DFT results

Compound & System & Theory & Remark & Result \\
\hline
gas-phase reaction Hf(MeCp)2(CH3)2 + cyclo[CH2SiH2CH2SiH2] → Hf(CH2SiH2CH2SiH2CH3)(MeCp)2(CH3) & second reactant: a molecular model of a carbosilane ring of two Si; surface modeled: a low-k organosilicate & r2SCAN-D4//ωB97X-D3(BJ) & not checked against measurements; another of the model's groups binds in the highest saddle, which may lie too low & activation enthalpy ΔH‡ at 298 K for the singlet pathway from isolated reactants 156.2 kJ/mol \\
gas-phase reaction TiCp(OMe)3 → TiCpH(OMe)2 + HCHO & - & r2SCAN-D4//PBE0-D3(BJ) & not checked against measurements; the saddle lies below the separated products & one-step activation enthalpy at 298 K 215.9 kJ/mol \\